DFT results

## CrTiF8 (P2_1/c)
r2SCAN+U+rVV10 results
E_f: -3.1 eV atom⁻¹

## Na3Os2Sb5 (Pc)
r²SCAN results
mean atomic volume: 23 Å^3/atom

## Mg3Co4Ge3 (P21/m)
r²SCAN results
remark: the magnetic order is undecided
maximum magnetic moment on an individual atom: 1.86 Bohr magnetons
magnetization: 0.16 T
spin polarization ratio at the Fermi energy (absolute value): 7 %

## La3Cr2N6 (I4/mmm)
GGA-PBEsol results
maximum magnetic moment on an individual atom: 0.56 Bohr magnetons
magnetization: 0.00 T
spin polarization ratio at the Fermi energy (absolute value): 0.00 %
energy by which FM order is favored over the best competing order: -20 meV per magnetic atom